Calculated properties

When H2(ads) → 2 H(ads) on Ir(211) covered with 1.8 CH2CHCH2 nm⁻² (1.09 nm² cell) is calculated with harmonic transition-state theory on RPBE//rev-vdW-DF2 (remark: it may split as it lands; the saddle is mainly another motion than the bond's breaking), the log10(k1/s⁻¹), forward step, T = 200 °C is 8.3, the log10(k1/s⁻¹), forward step, T = 300 °C is 8.9 and the log10(k1/s⁻¹), forward step, T = 400 °C is 9.3.

We ran r²SCAN + T-matrix on a phosphorus interstitial (P_i) in alpha-Al2O3 (R-3c) (charge +3) (remark: not checked against measurements; the defect's scattering is probably a little low; a charged defect's resonance can depend on the cell's size) and found that its lowest frequency of resonant phonon scattering, identified from phase shifts, sharp or broad is 6.2 THz.

We ran RPBE//r²SCAN+rVV10 on the reaction WF6 → WF5* + F* (dissociative adsorption) on pristine amorphous InGaZnO4 (1.16 nm² cell) (remark: r2SCAN+rVV10 missed its lab check on barriers; a lower path may exist; one patch of a glass that a learned potential made; other bonds change too) and found that its Ea from the initial state of the path is 0.03 eV, its ΔE‡ relative to separated reactants is -0.98 eV and its Ea (reverse) is 0.12 eV.

When an O atom (bonded to 3 Ga; 2.80 Å from the defect) at an O vacancy (charge 0; the missing O was bonded to 2 Ga and 1 Zn; nearest metals Ga at 1.7 Å, Ga at 1.7 Å, Zn at 2.8 Å, Ga at 3.2 Å and Ga at 3.3 Å) in amorphous In-Ga-Zn oxide (In:Ga:Zn = 1:3:2) is calculated with r2SCAN (remark: not checked against measurements; a learned potential made the glass; with the core hole its sign may differ), the O 1s BE shift (initial state only) vs. mean O BE of the defect-free film is 0.60 eV and the initial-state contribution to the O 1s binding energy shift, referenced to the same atom with no defect present is 0.06 eV.

We ran ωB97X-D3(BJ) on the saddle point for the gas-phase PtF5I + HI → PtF4I2 + HF protonolysis reaction (triplet path, step 2 of 2) and found that its Mayer bond order (MBO) of the additional F–H bond linking the reactants is 0.14, its sum of Hirshfeld charges on the atoms of the first reactant is -0.65 e and its Nα − Nβ on the first reactant fragment is 0.43.

When the carbon–germanium complex (CSi–GeSi) in β-Si3N4 (P63/m) (in its lowest form at each charge) is calculated with r2SCAN (remark: the supercell may bias an open shell's anisotropy; not checked against measurements), the biaxial strain coefficient of the formation energy ((001) plane, tensile strain positive) in charge state -1, Fermi energy at the valence-band maximum is 135 meV/%, the rate of change of the formation energy with uniaxial-stress tensile strain along [100], q = -1, Fermi energy at the valence band edge, lowest value over orientations is 19 meV/% and the max. dE_f/dε over orientations (uniaxial stress ∥ [100], tensile ε > 0, q = -1, EF = E_VBM) is 75 meV/%.

We ran HSE06 ΔSCF on a Si atom (bonded to 1 O at 1.64 Å and 3 Si at 2.36 to 2.48 Å; 2.5 Å from the defect's centre; 1.1 Å into the Si from the interface) at a regular Si-Si bond with added F (charge -1; 1.0 Å into the Si from the interface) in a stack of Si4O5N2 on (001) silicon (remark: atoms' shifts narrowly missed their lab check; one small model of the interface; atoms move off their sites; a bond of the stack has broken; the frozen core made Si's shifts 12% too large in test molecules) and found that its ΔEB(Si 2p) referenced to the mean EB inside the Si without the defect is 0.50 eV.

We ran r²SCAN+rVV10 on cubic zinc blende GaN with P replacing 4.17% of the anions (stress-free, Ga48P2N46 cell) and found that its effective coordination of Ga atoms is 3.9, its average bond length lav of Ga is 1.956 Å, its effective coordination of P atoms is 4.0, its average bond length lav of P is 2.211 Å, its effective coordination of N atoms is 4.0 and its average bond length lav of N is 1.951 Å.

When the 2nd TS of Si-O scission in SiO2 wet etching (etchant HF, water solvent, cluster model SiF3-OSi(OH)3) (4 further explicit waters, etchant at 1 mol/L, associative path; at this point: Si-O forms) is calculated with B3LYP-D4/C-PCM, the Si(central)–O(leaving) bond length is 1.680 Å, the magnitude of the imaginary frequency ν‡ is 75 cm^-1, the r(Si–O, forming) is 2.741 Å and the ∠(forming bond, bond to LG) is 77 degrees.

When WSe2 (5L, AbA-BcB-CbC-AcA-CaC) (sites lettered from the bottom, anions in capitals) is calculated with optB86b-vdW (remark: not checked against measurements; sensitive to the choice of valence shells), the interlayer binding energy per unit area per interface is 25.13 meV/Å².

We ran binary-encounter-Bethe (BEB) theory on G0W0 levels//ωB97X-D3(BJ) on gaseous HfCp2Me (name: bis(cyclopentadienyl)(methyl)hafnium) (remark: not checked against measurements) and found that its total electron ionization cross section at 50 eV is 32.7 Å², its total electron ionization cross section at 70 eV is 33.8 Å², its total electron ionization cross section at 100 eV is 32.3 Å², its total electron ionization cross section at 200 eV is 25.1 Å², its total electron ionization cross section at 500 eV is 14.5 Å² and its total electron ionization cross section at 1000 eV is 8.72 Å².

When the gas-phase conversion of ZrF4 to Zr(SiHCl2)F3 via silylation by SiH2Cl2 with release of HF is calculated with ωB97X-D3(BJ) (remark: an atom bridges the metal and another atom in the product), the d(Zr–Si) of the new bond in the first product is 2.68 Å, the MBO of the newly formed Zr–Si bond in product 1 is 0.74 and the partial atomic charge (Hirshfeld) on Zr in product 1 is 0.79 e.